DFT results

V₂AlZn₂ (P1, no. 1) | HISS (remark: doubtful: the cell and its end members may not have kept one structure) | energy relative to the composition-weighted average of V₂Al₃ and V₂Zn₃ in their C2/m forms 79.16 meV/atom
NbMo2CrO6 (R3) | vdW-DF-cx (remark: doubtful) | D(E) averaged from about 0.2 eV below to about 0.2 eV above EF 0.303 states/eV per atom | spin polarization ratio near the Fermi energy -38.86 % | maximum spin magnetic moment on a single atom 2.199 Bohr magnetons
CoNi₃Si₈ (Pm3̄m, no. 221), -0.75% uniaxial strain along [110] | r²SCAN | D(E) averaged from about 0.4 eV below to about 0.4 eV above EF 0.139 states/eV per atom | strain-induced change in total energy 0.429 meV/atom | axial stress under uniaxial loading (tensile positive) -1.567 GPa
Ba₄CaBi₂O₂ (P4/mmm, no. 123) | HSE06 | maximum zone-centre phonon frequency ω_max of the modelled cell 412.1 1/cm | energy relative to the composition-weighted average of Ba₅Bi₂O₂ and Ca₅Bi₂O₂ in their P4/mmm forms -15.93 meV/atom
Ta₃B₄ (Immm, no. 71) | HSE06 | formation energy per atom -0.88 eV atom⁻¹
CaCuZn₂Sn (Fmm2, no. 42) | HSE06 | D(E) averaged from about 0.4 eV below to about 0.4 eV above EF 0.369 states/eV per atom | maximum zone-centre phonon frequency ω_max of the modelled cell 201.7 1/cm
BaTiAsPS₈ (P3, no. 143) | optB88-vdW | electron effective mass m* 1.58 m_e
NiAs-type TiSe (P63/mmc), +2% biaxial strain in the (11-20) plane, other dimensions held | LDA (remark: doubtful) | mean Fermi velocity ⟨vF⟩ 2.262 10⁵ m/s
Ca₂Co₂AgAuGe₄ (C222, no. 21) | HSE06 (remark: not the ground state; doubtful) | average volume per atom 19.2 Å³ per atom
GaO (Imm2, no. 44), -1% uniaxial strain along [010] | GFN1-xTB (tight binding) | average volume per atom 16.5 Å³ per atom
LuAsTe (P4/nmm, no. 129) | BEEF-vdW | average volume per atom 24.7 Å³ per atom
SbI₃Br₂Cl₆ (P1̄, no. 2), at 1.5 GPa | HSE06+D3(BJ) | theoretical bandgap 2.06 eV